Simulation summary

Formula; Symmetry; Theory; Remark; Formation energy [eV/atom]; lab value
Heusler LuCu2In; -; PBE+D3(BJ); -; -0.3; -
InB4Sb5; #160; rev-vdW-DF2; -; 0.4; -
Ta3NbCN3; Cm; SCAN; doubtful: it includes the strain energy of another functional's geometry; -0.7; -
MoReS2Te2; #187; rev-vdW-DF2; -; -0.3; -
Pb2YNbO6; #225; PBE; -; -2.2; -
In2SbAs; #121; PET-OMat-S (machine-learned potential); -; -0.2; -
In2GaAlP4; I-4; PET-OMat-S (machine-learned potential); -; -0.4; -
MoNi; #123; PBEsol; -; 0.0; -
WAlCrN3; #155; LDA; -; -0.9; -
Ga2Se3; #178; PET-OMAD-S (machine-learned potential); -; -0.5; Ga2Se3 (phase not stated): formation enthalpy = -406 kJ/mol
HfTa3Si4; #25; PET-OMAD-S (machine-learned potential); -; -0.4; -
rock-salt SnSe; Fm-3m; MACE-MPA-0 (machine-learned potential); doubtful: it includes the strain energy of another functional's geometry; -0.4; SnSe (Pnma): formation enthalpy = -88.6 kJ/mol
CuSbF4; #65; PBE+rVV10L; -; -1.8; -
CoGe2; Cmce; r2SCAN; doubtful: it includes the strain energy of another functional's geometry; 0.0; -
Pb2SnGeS6; #38; PBEsol; -; -0.4; -
CdSnN2; P3m1; SevenNet-l3i5 (machine-learned potential); -; 0.3; -
SiGe3; P3m1; PBE+D3(BJ); -; 0.0; -
double perovskite Ba2CaOsO6; -; rev-vdW-DF2; -; -2.5; -
SiGa; #216; LDA; -; 0.3; -
KLaZr2O6; #25; PBE; doubtful: it includes the strain energy of another functional's geometry; -3.2; -
Ga6AlP7; #160; revPBE+D3(BJ); -; -0.4; -
Y2GaAlN4; #8; r2SCAN; doubtful: it includes the strain energy of another functional's geometry; -1.2; -
δ1-MoN; -; LDA; -; -1.0; MoN (phase not stated): formation enthalpy = -70 kJ/mol, or -0.363 eV/atom
W4S3Se4Te; P3m1; optB88-vdW; -; -0.6; -
Sn5Ge11; #156; r2SCAN; -; 0.1; -
rock-salt NaCl; Fm-3m; rSCAN; -; -2.1; formation enthalpy = -411.3 kJ/mol, or -2.131 eV/atom (cubic, 298 K)
ZrHf4N5; #87; optB88-vdW; -; -2.1; -
AlB2As3; #42; PBE+rVV10L; doubtful: it includes the strain energy of another functional's geometry; 0.4; -
W4SeTe7; #6; MACE-MPA-0 (machine-learned potential); doubtful: it includes the strain energy of another functional's geometry; -0.1; -
Mo4S3Se5; P3m1; r2SCAN+rVV10; doubtful: it includes the strain energy of another functional's geometry; -0.8; -
HfZr2MoN4; C2/m; r2SCAN; -; -1.6; -
HfZr; Cm; PET-MAD-S 1.6 (machine-learned potential); -; 0.0; -